Computed values

In₃Al₂BP₆ (P3m1), at 4.5 GPa | r2SCAN+D3(BJ) (remark: doubtful: the gap is so narrow that the bands may be crossed or inverted) | theoretical E_gap: 0.1 eV
C₆N₁₂O₁₆ (P2₁/c), at 2 GPa | DD-PBE0 | theoretical min. direct gap: 5.535 eV
Nb₄Zn₃ (P6/mmm) | SOGGA | DOS near E_F (about ±0.2 eV): 0.530 states/eV per atom
FeH3 (Pm-3m) | DFT-r2SCAN | C12: 105.9 GPa | C44: 128.9 GPa | highest spin magnetic moment among all atomic sites: 0.819 μB | ν_H: 0.232 | longitudinal wave speed c_L in a polycrystal: 8.685 km s⁻¹ | transverse wave speed c_T in a polycrystalline solid: 5.133 km s⁻¹